Calculated properties

At the DFT (r2SCAN) level, Sr2HfO3F2 [P4/nmm] shows a hole eff. mass (directional harmonic avg.) of 1.613 m0. At the DFT (PBEsol) level, tetragonal CaAu₃B [P4mm, No. 99] shows a lowest optical-branch frequency at the BZ center (negative for an imaginary mode) of 41.47 cm-1. According to hybrid DFT (HSE06), tetragonal Rb₂CaMgAs₂ [P4̄m2, No. 115] (at the lattice parameters of K₂CaMgAs₂) has a calculated band gap Eg of 2.02 eV. At the HSE06+D3 level, orthorhombic Br₃F [Cmc2₁, No. 36] (P = 2 GPa) shows a mean atomic volume of 25.5 A^3/atom.